First-principles data

Compound & Space group & Method & Result \\
\hline
ScZr5In2 & Pbam & r²SCAN & ε$_2$^inter(0.5 eV) 88; ε$_2$^inter(0.75 eV) 67; ε$_2$^inter(1 eV) 48; ε$_2$^inter(1.25 eV) 37; ε$_2$^inter(1.5 eV) 29; ε$_2$^inter(2 eV) 20 \\
Ca3Ag11 & Immm & r²SCAN & average Bader volume of Ca 15.0 Å³; average Bader volume of Ag 23.1 Å³ \\
BaMgO$_8$Ru$_2$ & P$\bar{3}$, #147 & r²SCAN & bulk modulus B$_0$ 24 GPa \\
AlAu$_3$Ca$_2$ & Cm, #8 & r²SCAN & electronic density of states N(E$_F$) with SO coupling 0.51 per eV per atom \\
Ca$_2$Rh & Fm$\bar{3}$m, #225 & r²SCAN & Fermi-level DOS projected onto Ca 3d orbitals (per eV per Ca atom) 0.56; Fermi-level DOS projected onto Rh 4d orbitals (per eV per Rh atom) 0.34 \\
BaRhZnGa & R3m & r²SCAN & mean atomic volume 23.9 A^3/atom \\
Ag$_2$Au$_4$Ba & I4/mmm, #139 & r²SCAN & ε$_2$^inter(0.5 eV) 23; ε$_2$^inter(0.75 eV) 14; ε$_2$^inter(1 eV) 14; ε$_2$^inter(1.25 eV) 20; ε$_2$^inter(1.5 eV) 30; ε$_2$^inter(2 eV) 17 \\
AgAu$_2$CuMg$_2$Sc$_2$ & P$\bar{4}$m2, #115 & r²SCAN & unscreened Drude ħω_p 5.61 eV; unscreened plasma energy (minimum over polarisation directions) 5.53 eV; energy of the lowest plasmon mode 11.90 eV; localized surface plasmon resonance quality factor −ε$_1$/ε$_2$ at 633 nm 0.82; solar absorptance of an opaque sample 32 %; visible light transmittance of a 10 nm film 46 % \\